Relaxed structures from a DFT study of one impact of a neutral 15 eV Ar atom on amorphous SiO2 with 4.1 Si-CH3 per nm²; incident along the normal, on a line that passes 0.98 Å from H 1.2 Å above the top and 1.54 Å from H 1.4 Å above the top

They can include metastable forms, forms that only their symmetry keeps from distorting, and reference structures, such as a clean host or a free molecule. Many lattices were held, and may come from another functional. Learned potentials proposed many of the starting structures, and made any amorphous part.

A slab after an impact (1 Ar, 12 C, 48 H, 108 O and 58 Si atoms), relaxed in r2SCAN with the first 38 atoms held:
227
Lattice="11.8639 12.0409 0 -12.2324 12.0409 0 0 0 25.3" pbc="T T F"
H -5.553 8.504 2
H 6.495 8.504 2
H 1.397 2.37 2.221
H -0.609 11.547 2.236
H 1.212 14.411 2.221
H -6.341 16.294 2.189
H 5.707 16.294 2.189
H -0.793 23.588 2.236
O 0.269 11.59 2.618
O 0.085 23.631 2.618
O 0.771 2.226 2.933
O 0.587 14.267 2.933
O -4.071 15.686 3.092
O 7.977 15.686 3.092
H -1.415 4.226 3.212
H -1.599 16.267 3.212
Si -5.477 8.685 3.449
Si 6.571 8.685 3.449
Si -5.627 15.999 3.436
Si 6.421 15.999 3.436
O -4.856 10.182 3.744
O 7.192 10.182 3.744
Si -11.461 12.805 3.654
Si 0.587 12.805 3.654
H 2.94 4.14 3.884
H 2.756 16.181 3.884
Si -2.604 3.98 4.027
Si -2.789 16.021 4.027
O -4.499 7.546 4.092
O -6.972 8.57 4.086
O 5.076 8.57 4.086
O -6.291 14.709 4.147
O 5.757 14.709 4.147
O -4.683 19.587 4.092
O -9.996 12.446 4.21
O 2.052 12.446 4.21
O -5.744 17.223 4.481
O 6.304 17.223 4.481
O -3.07 12.054 4.611
O 8.959 12.063 4.695
O -0.359 0.848 4.792
O 3.797 10.733 4.784
O -0.535 12.895 4.806
O -2.349 2.638 4.9
O -3.007 5.364 4.853
O -8.156 10.821 4.926
O -2.53 14.674 4.9
O -3.192 17.402 4.854
Si -4.417 6.193 5.013
Si -4.062 10.819 5.01
Si 7.943 10.828 5.049
Si -4.6 18.233 5.01
Si 4.149 9.243 5.237
Si -7.854 9.279 5.253
Si 3.176 12.114 5.333
Si -2.057 13.165 5.26
Si 10.002 13.182 5.284
Si 2.712 16.318 5.312
Si 2.943 4.282 5.351
Si -8.911 12.173 5.388
O 2.505 17.905 5.426
O 2.616 20.505 5.512
O 2.675 5.849 5.552
O 2.78 8.413 5.576
O 4.364 13.188 5.591
O -7.793 13.316 5.642
O -3.167 9.641 5.705
O 8.824 9.647 5.748
Si 5.137 14.606 5.655
Si -6.884 14.653 5.686
O 4.088 15.792 5.989
O -7.843 15.923 5.956
O -5.181 11.324 6.097
O 1.513 15.516 6.058
O 1.861 3.414 6.213
O 6.845 11.338 6.164
Si 2.401 19.162 6.408
Si 2.603 7.106 6.533
O -4.825 6.448 6.557
O -6.978 9.187 6.616
O 5.011 9.269 6.609
O -5.007 18.493 6.552
O 2.544 11.902 6.796
O -9.657 12.005 6.808
O 6.273 14.787 6.815
O -2.038 13.063 6.879
O 10.119 13.176 6.898
O -5.804 14.775 6.919
O 0.97 19.06 7.189
Si -2.827 9.465 7.287
Si 9.159 9.48 7.326
O 1.214 6.977 7.383
O -0.606 15.254 7.445
O 3.634 19.09 7.477
O -0.343 3.358 7.588
O 3.854 7.113 7.589
O -1.283 9.788 7.564
Si 1.005 15.376 7.593
O -1.565 21.974 7.583
Si 1.284 3.347 7.736
Si -4.97 11.407 7.71
O -3.045 3.224 7.795
O -3.246 8.015 7.826
Si 7.082 11.497 7.773
O -3.272 15.172 7.814
O -3.406 20.037 7.846
Si -1.621 2.409 7.907
Si -7.34 8.334 7.948
Si -1.864 14.342 7.884
Si -4.553 7.08 8.023
Si 4.729 8.437 7.97
O 7.635 12.977 8.049
Si 7.352 14.563 8.005
Si -4.751 19.144 8.008
O -3.719 10.496 8.137
O 0.349 11.847 8.072
O -4.525 12.892 8.083
Si -4.723 14.483 8.11
O 8.234 10.466 8.202
Si -10.285 12.399 8.237
Si 1.856 12.418 8.154
O -11.805 11.869 8.266
O 1.737 14.056 8.251
O 1.897 1.989 8.432
O 1.334 16.746 8.447
O 6.199 8.006 8.48
O 1.705 4.68 8.615
O -5.918 7.831 8.564
Si 0.795 18.289 8.624
Si -0.445 10.586 8.689
O -6.187 10.94 8.672
Si 1.154 6.215 8.833
O 5.882 11.225 8.83
Si -0.859 22.711 8.833
O -8.32 9.224 8.881
O 3.836 9.327 8.976
O -4.135 6 9.133
O 0.66 9.486 9.125
O -4.526 18.059 9.18
O -0.705 18.258 9.259
O -1.317 1.878 9.396
O -9.471 11.615 9.413
O 2.671 11.751 9.409
O -1.508 13.868 9.386
O 0.03 21.513 9.438
O -0.304 6.171 9.549
O 6.857 14.965 9.504
O -5.006 14.777 9.7
O 1.608 19.263 9.666
O 1.975 7.216 9.849
O -1.392 11.21 9.862
O 10.312 11.334 9.884
Si -8.831 10.246 10.038
Si 3.328 10.406 10.08
H -3.089 3.6 10.23
Si -6.109 11.032 10.332
H -1.591 4.43 10.394
Si 1.248 8.606 10.351
Si 0.857 20.525 10.413
Si 5.966 11.362 10.489
Si -1.78 12.692 10.482
Si 10.073 12.845 10.513
Si -3.524 5.945 10.656
H 7.951 9.852 10.724
H -3.797 10.266 10.73
O -5.975 12.596 10.669
C -2.594 4.355 10.825
H -4.955 8.938 10.754
O -3.359 12.86 10.841
O 5.915 12.938 10.847
O 8.522 13.246 10.844
Si -4.151 18.327 10.767
Si -1.14 18.595 10.83
O -2.689 19.081 10.842
O -2.387 7.125 10.879
O -7.561 10.623 10.94
Si -4.789 13.66 10.917
Si 7.089 14.052 10.868
Si -0.8 6.787 11.018
H 6.391 8.114 11.012
O 4.56 10.776 11.039
O 1.998 21.496 11.03
O 2.295 9.608 11.06
C -4.799 9.976 11.057
H -3.299 16.049 11.24
O 0.004 8.191 11.287
C 7.338 10.492 11.363
H -1.076 16.187 11.407
O -0.228 19.85 11.413
Ar -8.809 14.981 11.472
H 5.85 6.555 11.625
C 6.712 7.233 11.566
H -5.351 7.214 11.703
H 0.324 13.018 11.694
C -3.986 16.766 11.696
H 6.168 17.527 11.721
H 0.294 0.891 11.797
H -2.492 3.994 11.849
H 8.002 11.213 11.843
H -4.974 16.315 11.761
C -4.902 6.227 11.854
C -0.726 17.12 11.859
H 0.369 17.062 11.929
C -0.775 0.958 12.038
C -0.735 12.943 11.972
H 0.543 5.093 12.206
H 6.892 9.878 12.15
H -4.839 10.023 12.152
H -0.95 1.916 12.545
C -0.309 5.736 12.466
H -1.005 13.849 12.526
C 6.838 14.921 12.469
H 5.799 15.26 12.545
H 6.973 7.531 12.59
H -0.837 12.086 12.647
H 10.859 12.192 12.745
C -5.014 14.133 12.689
H 7.494 15.76 12.69
H -3.646 16.981 12.716
H -1.092 5.095 12.874
H -4.552 6.18 12.893
H -5.927 14.709 12.872
H -1.116 17.188 12.88
H -4.17 14.649 13.148
H -5.137 13.166 13.196
H 6.984 14.16 13.247
H 0.026 6.41 13.264

A slab after an impact (1 Ar, 12 C, 48 H, 108 O and 58 Si atoms), relaxed in r2SCAN with the first 38 atoms held:
227
Lattice="11.8639 12.0409 0 -12.2324 12.0409 0 0 0 25.3" pbc="T T F"
H -5.553 8.504 2
H 6.495 8.504 2
H 1.397 2.37 2.221
H -0.609 11.547 2.236
H 1.212 14.411 2.221
H -6.341 16.294 2.189
H 5.707 16.294 2.189
H -0.793 23.588 2.236
O 0.269 11.59 2.618
O 0.085 23.631 2.618
O 0.771 2.226 2.933
O 0.587 14.267 2.933
O -4.071 15.686 3.092
O 7.977 15.686 3.092
H -1.415 4.226 3.212
H -1.599 16.267 3.212
Si -5.477 8.685 3.449
Si 6.571 8.685 3.449
Si -5.627 15.999 3.436
Si 6.421 15.999 3.436
O -4.856 10.182 3.744
O 7.192 10.182 3.744
Si -11.461 12.805 3.654
Si 0.587 12.805 3.654
H 2.94 4.14 3.884
H 2.756 16.181 3.884
Si -2.604 3.98 4.027
Si -2.789 16.021 4.027
O -4.499 7.546 4.092
O -6.972 8.57 4.086
O 5.076 8.57 4.086
O -6.291 14.709 4.147
O 5.757 14.709 4.147
O -4.683 19.587 4.092
O -9.996 12.446 4.21
O 2.052 12.446 4.21
O -5.744 17.223 4.481
O 6.304 17.223 4.481
O -3.087 12.052 4.61
O 8.966 12.056 4.62
O -0.353 0.852 4.799
O 3.923 10.829 4.785
O -0.541 12.896 4.797
O -2.344 2.632 4.895
O -3.008 5.36 4.856
O -8.132 10.826 4.918
O -2.532 14.672 4.898
O -3.191 17.403 4.857
Si -4.417 6.192 5.019
Si -4.078 10.818 5.02
Si 7.956 10.836 5.029
Si -4.6 18.234 5.01
Si 4.2 9.316 5.234
Si -2.065 13.16 5.249
Si 2.979 4.349 5.33
Si -7.839 9.287 5.272
Si 3.183 12.155 5.333
Si 9.991 13.164 5.255
Si 2.777 16.4 5.307
O 2.83 5.95 5.408
Si -8.901 12.172 5.38
O 2.597 17.993 5.398
O 2.803 8.532 5.588
O -7.788 13.322 5.645
O 4.263 13.322 5.618
O 2.612 20.566 5.584
O -3.18 9.634 5.694
O 8.836 9.651 5.723
Si -6.876 14.659 5.692
Si 5.144 14.67 5.661
O -7.839 15.926 5.972
O 4.18 15.928 5.969
O -5.187 11.304 6.129
O 6.872 11.368 6.146
O 1.597 15.606 6.087
O 1.833 3.583 6.2
Si 2.422 19.195 6.44
Si 2.671 7.152 6.452
O -5.007 18.499 6.55
O -4.81 6.442 6.57
O -6.973 9.186 6.646
O 5.091 9.321 6.59
O 2.55 11.886 6.786
O -9.65 11.992 6.797
O 6.277 14.792 6.827
O -2.035 13.04 6.863
O 10.035 13.087 6.872
O -5.784 14.784 6.923
O 0.977 19.041 7.185
O 1.286 6.906 7.276
Si -2.818 9.456 7.269
Si 9.171 9.483 7.304
O -0.556 15.205 7.431
O -0.341 3.195 7.455
O 3.913 7.151 7.509
O -1.263 9.793 7.466
O 3.627 19.104 7.542
Si 1.048 15.387 7.597
O -1.551 21.982 7.555
Si 1.262 3.337 7.699
Si -4.96 11.393 7.746
O -3.038 3.197 7.775
O -3.218 8.008 7.829
Si 7.087 11.49 7.763
O -3.215 15.126 7.836
O -3.395 20.042 7.831
Si -1.644 2.329 7.866
Si 4.765 8.474 7.932
Si -1.808 14.289 7.887
Si -4.515 7.061 8.041
Si -7.306 8.325 7.988
Si 7.356 14.554 8.013
Si -4.742 19.155 7.999
O -3.706 10.475 8.149
O 0.363 11.835 8.056
Si 1.866 12.415 8.141
O -4.516 12.884 8.062
O 7.617 12.969 8.066
Si -4.69 14.472 8.107
O 8.242 10.461 8.185
Si -10.266 12.395 8.227
O 1.768 14.053 8.238
O -11.792 11.878 8.268
O 1.929 1.995 8.383
O 6.214 8.021 8.48
O 1.335 16.745 8.479
O 1.576 4.651 8.64
O -5.879 7.807 8.576
Si -0.421 10.544 8.623
Si 0.797 18.289 8.631
Si 1.115 6.221 8.753
O -6.15 10.974 8.764
O 5.886 11.209 8.82
Si -0.846 22.707 8.814
O 3.818 9.35 8.901
O -8.222 9.192 8.997
O 0.683 9.443 9.049
O -4.101 6.002 9.177
O -4.521 18.066 9.169
O -0.708 18.264 9.255
O -1.338 1.85 9.373
O -0.384 6.295 9.395
O -9.453 11.599 9.401
O 2.672 11.756 9.404
O -1.404 13.755 9.359
O 0.043 21.512 9.424
O 6.886 14.944 9.524
O -4.978 14.743 9.706
O 1.604 19.272 9.666
O 1.946 7.182 9.804
O -1.368 11.096 9.83
O 10.321 11.308 9.872
Si 3.323 10.396 10.045
Si -8.807 10.252 10.081
H -1.61 4.397 10.253
Si 1.242 8.587 10.309
H -3.052 3.47 10.355
Si -6.108 11.05 10.427
Si -1.765 12.576 10.43
Si 0.859 20.533 10.415
Si 5.958 11.345 10.479
Si 10.064 12.812 10.497
Si -3.497 5.872 10.702
H 7.987 9.898 10.725
O -3.37 12.686 10.659
C -2.541 4.298 10.82
H -5.091 8.9 10.795
H -3.837 10.142 10.81
O -5.964 12.603 10.834
O 5.892 12.922 10.841
O 8.498 13.142 10.829
Si -4.159 18.337 10.759
Si -1.144 18.601 10.826
O -2.693 19.083 10.842
Si -4.705 13.611 10.906
Si 7.095 14.003 10.871
Si -0.734 6.751 10.961
O -2.335 7.003 11.032
H 6.356 8.105 10.984
O 2.292 9.585 11.019
O -7.573 10.66 11.02
O 4.55 10.749 11.016
Ar -8.105 15.705 11
O 1.994 21.503 11.042
C -4.855 9.914 11.132
H -3.289 16.077 11.229
O 0.003 8.189 11.263
C 7.319 10.475 11.369
H -1.09 16.193 11.422
O -0.23 19.856 11.409
C 6.699 7.24 11.549
H 5.851 6.548 11.631
H 0.293 0.846 11.748
H -4.979 16.297 11.713
C -4 16.773 11.677
H 6.122 17.537 11.66
H 0.265 12.857 11.769
H -2.286 4.039 11.851
C -4.88 6.126 11.898
H -5.21 7.169 11.87
H 7.93 11.193 11.919
C -0.729 17.129 11.857
H 0.366 17.066 11.92
C -0.767 0.958 12.006
H -0.137 4.541 12.031
C -0.813 12.851 11.977
H 6.862 9.802 12.097
C 0.011 5.607 12.213
H 1.091 5.798 12.238
H -4.896 9.928 12.228
H -1.068 13.808 12.447
H -0.9 1.942 12.466
C 6.906 14.871 12.478
H 5.915 15.333 12.549
H 6.964 7.557 12.564
H -1.005 12.052 12.701
C -4.654 14.08 12.692
H 7.657 15.621 12.713
H -3.686 16.985 12.705
H 10.861 12.237 12.758
H -4.563 5.913 12.926
H -1.111 17.217 12.88
H -3.75 14.595 13.018
H -5.526 14.652 13.025
H -0.378 5.847 13.212
H -4.688 13.105 13.198
H 6.952 14.088 13.248
